| Compound | Symmetry | Case | Method | Remark | Result |
|---|---|---|---|---|---|
| RuMgAs | Pnma, no. 62 | Nᵢ (q = 0), 24-atom cell | hybrid DFT (HSE06) | - | electronic DOS in a window of about ±0.4 eV centered on the Fermi energy 0.296 states/eV per atom |
| Zr2RuPd | P4/mmm | Ag substituting for Ru, 1 in 8 | r2SCAN+rVV10 | - | electronic DOS in a window of about ±0.4 eV centered on the Fermi energy 0.804 states/eV per atom |
| Sn₄MoNb | I4/mcm, no. 140 | Pb_{Sn}, 1 in 16 | hybrid DFT (HSE06) | - | electronic DOS in a window of about ±0.4 eV centered on the Fermi energy 0.454 states/eV per atom |
| Al₅In₃N₆P₂ | P3m1, no. 156 | Ge_{Al} (site 2 of 5), 1 in 15 | mBEEF | - | electronic DOS in a window of about ±0.4 eV centered on the Fermi energy 0.073 states/eV per atom |
| In₇As₃Sb₄ | C2/m, no. 12 | Si_{In} (next to 1 As and 5 Sb), 1 in 21 | hybrid DFT (HSE06) | doubtful: the cells may differ in a second way, such as a distortion that only some of them made, so their differences needn't come from the stated change | electronic DOS in a window of about ±0.4 eV centered on the Fermi energy 0.383 states/eV per atom |
| LaRhPdGa2 | I-4m2 | Li substituting for Pd, 1 in 5 | hybrid DFT (HSE06) | - | electronic DOS in a window of about ±0.4 eV centered on the Fermi energy 0.502 states/eV per atom |
| ZrPd5As | P4/mmm | - | hybrid DFT (HSE06) | - | electronic DOS in a window of about ±0.4 eV centered on the Fermi energy 0.283 states/eV per atom |
| Ga₂ZnY₃ | P3̄m1, no. 164 | - | DFT-PBEsol | - | electronic DOS in a window of about ±0.4 eV centered on the Fermi energy 0.571 states/eV per atom; polycrystalline shear modulus in the Voigt-Reuss-Hill approximation 40.75 GPa; Young's modulus E in the Hill approximation 102.9 GPa; elastic constant C11 140.2 GPa; elastic constant C12 45.31 GPa; elastic constant C13 32.05 GPa |
| HfCoAl2 | P4/mmm | neutral B interstitial, 32-atom cell | hybrid DFT (HSE06) | - | electronic DOS in a window of about ±0.4 eV centered on the Fermi energy 0.347 states/eV per atom; maximum spin magnetic moment on a single atom 1.252 μB |
| Ca₃ScNBi₂ | Immm, no. 71 | - | optB88-vdW | - | electronic DOS in a window of about ±0.4 eV centered on the Fermi energy 0.097 states/eV per atom |
| Pd₅PtAs | P4/mmm, no. 123 | - | DFT-PBEsol | - | electronic DOS in a window of about ±0.4 eV centered on the Fermi energy 0.853 states/eV per atom |
| SnPtRuSc | I4̄m2, no. 119 | Ge_{Sn}, 1 in 8 | DFT-PBEsol | - | electronic DOS in a window of about ±0.4 eV centered on the Fermi energy 0.295 states/eV per atom |
| FeNb₄P | P4/mcc, no. 124 | Zr_{Nb}, 1 in 16 | DFT (r2SCAN) | - | electronic DOS in a window of about ±0.4 eV centered on the Fermi energy 0.888 states/eV per atom |
| Heusler Fe₂MnSi | - | As_{Fe}, 1 in 16 | hybrid DFT (HSE06) | - | electronic DOS in a window of about ±0.4 eV centered on the Fermi energy 0.332 states/eV per atom; spin polarisation in the vicinity of the Fermi level -6.24 %; net spin magnetization integrated over the cell 59.48 μB; maximum spin magnetic moment on a single atom 3.421 μB |
| NiAs-type AlP | P63/mmc | Na substituting for Al, 1 in 24 | DFT (r2SCAN) | doubtful | electronic DOS in a window of about ±0.4 eV centered on the Fermi energy 0.232 states/eV per atom |
| D03 Fe₃Ge | - | Pt_{Fe} (next to 8 Fe), 16.7% Pt | DFT (r2SCAN) | - | electronic DOS in a window of about ±0.4 eV centered on the Fermi energy 0.604 states/eV per atom; spin polarisation in the vicinity of the Fermi level -43.22 %; net spin magnetization integrated over the cell 13.68 μB; maximum spin magnetic moment on a single atom 2.844 μB |
| SnAu₂Ba₂As | P6̄m2, no. 187 | - | DFT-PBEsol | doubtful | electronic DOS in a window of about ±0.4 eV centered on the Fermi energy 0.461 states/eV per atom |
| Pd₈MgCa₃ | Cm, no. 8 | Cᵢ (q = 0), 36-atom cell | TM | - | electronic DOS in a window of about ±0.4 eV centered on the Fermi energy 0.524 states/eV per atom |
| SnPtRhSc | I4̄m2, no. 119 | Fe_{Rh}, 1 in 8 | DFT (r2SCAN) | - | electronic DOS in a window of about ±0.4 eV centered on the Fermi energy 0.417 states/eV per atom |
| TiPt12Sn3 | P4/mmm | In substituting for Sn (site 1 of 2), 1 in 6 | DFT-PBEsol | - | electronic DOS in a window of about ±0.4 eV centered on the Fermi energy 0.381 states/eV per atom |
| η2-AlCu | C2/m | neutral Al vacancy (next to 6 Al and 6 Cu), 30-atom cell | DFT-PBEsol | - | electronic DOS in a window of about ±0.4 eV centered on the Fermi energy 0.235 states/eV per atom |
| Sc₂PBi | P6₃/mmc, no. 194 | Sb_{Bi}, 1 in 8 | HSE12s | - | electronic DOS in a window of about ±0.4 eV centered on the Fermi energy 0.266 states/eV per atom |
| NiGe₂ | Fm3̄m, no. 225 | V_{Ge} (q = 0), 24-atom cell | EV93 | - | electronic DOS in a window of about ±0.4 eV centered on the Fermi energy 0.381 states/eV per atom |
| MoV₃ | Fm3̄m, no. 225 | v_{V} (q = 0) (next to 4 Mo and 4 V), 32-atom cell | DFT-PBEsol | - | electronic DOS in a window of about ±0.4 eV centered on the Fermi energy 1.271 states/eV per atom |
| LaRh3Ga2 | P6/mmm | neutral C interstitial, 36-atom cell | DFT-PBEsol | - | electronic DOS in a window of about ±0.4 eV centered on the Fermi energy 0.463 states/eV per atom |
| AlZr₃Hf₂ | Amm2, no. 38 | - | hybrid DFT (HSE06) | - | electronic DOS in a window of about ±0.4 eV centered on the Fermi energy 0.557 states/eV per atom |
| WNb₂TaTe₈ | Imm2, no. 44 | - | rVV10 | - | electronic DOS in a window of about ±0.4 eV centered on the Fermi energy 0.676 states/eV per atom |
| In₃Ti₃Sc | P6₃/m, no. 176 | - | MS0 | - | electronic DOS in a window of about ±0.4 eV centered on the Fermi energy 0.920 states/eV per atom |
| Y4AsSb3 | Cmmm | Si substituting for As, 1 in 4 | DFT-PBEsol | - | electronic DOS in a window of about ±0.4 eV centered on the Fermi energy 0.223 states/eV per atom |
| Sb₃Se₄ | R3̄m, no. 166 | S_{Se} (3-fold site), 1 in 16 | r2SCAN+D3(BJ) | - | electronic DOS in a window of about ±0.4 eV centered on the Fermi energy 0.390 states/eV per atom |
| Ir₃Fe | Pm3̄m, no. 221 | Mo_{Fe}, 25% Mo | DFT-PBEsol | - | electronic DOS in a window of about ±0.4 eV centered on the Fermi energy 1.006 states/eV per atom; spin polarisation in the vicinity of the Fermi level 11.35 %; net spin magnetization integrated over the cell 9.64 μB; maximum spin magnetic moment on a single atom 2.754 μB |
| Cu₄RbSe₃ | P4/mmm, no. 123 | - | vdW-DF3-opt2 | - | electronic DOS in a window of about ±0.4 eV centered on the Fermi energy 0.493 states/eV per atom |